Calculated properties

Task: estimate the RPBE//r²SCAN+rVV10 result for the reaction Br(g) → Br(surface) on Br adsorbed on clean Al(111), coverage 14.5 nm⁻² (lateral cell area of 0.83 nm²) (remark: r2SCAN+rVV10 missed its lab check; a rebuilt layer, which a real surface needn't reach).
Answer: mean energy change of the reaction on going from zero to this coverage -2.41 eV

Task: estimate the RPBE//r²SCAN+rVV10 result for the reaction H(surface) + 1/2 Br2(g) → Br(surface) + 1/2 H2(g) on Si(110), H-capped at every top Si atom, with Br in place of 0.8 H per nm² (lateral cell area of 1.25 nm²) (remark: r2SCAN+rVV10 missed its lab check on metals).
Answer: mean energy change of the reaction on going from zero to this coverage -1.05 eV